Simulation summary

compound & symmetry & case & method & result \\
\hline
monoclinic Bi$_2$Rh & P2$_1$/c & under biaxial strain of +3% in the (001) plane & r2SCAN & longest distance from Rh to its first shell of neighbours 2.843 Å; strain normal to the (001) plane -2.264 % \\
orthorhombic RhRu$_{11}$ & Amm2 & under biaxial strain of +1.2% in the (010) plane & r2SCAN & longest distance from Rh to its first shell of neighbours 2.753 Å; strain normal to the (010) plane -0.716 % \\
orthorhombic RhRu$_7$ & Amm2 & - & r2SCAN & longest distance from Rh to its first shell of neighbours 2.718 Å \\
orthorhombic CoRhLu & Imma & - & PBEsol & longest distance from Rh to its first shell of neighbours 3.021 Å \\
LiRh3 & Imm2 & - & PBE & longest distance from Rh to its first shell of neighbours 2.735 Å \\
orthorhombic IrRhO$_4$ & Pmn2$_1$ & uniaxial strain ε = +1.5% along [100] & PBEsol & longest distance from Rh to its first shell of neighbours 1.994 Å; mean transverse strain -0.505 % \\
orthorhombic RhRu$_2$ & Cmcm & - & r2SCAN & longest distance from Rh to its first shell of neighbours 2.735 Å \\
orthorhombic Al$_6$CoRh$_3$Ru$_2$ & Pmmm & - & PBE & longest distance from Rh to its first shell of neighbours 3.000 Å \\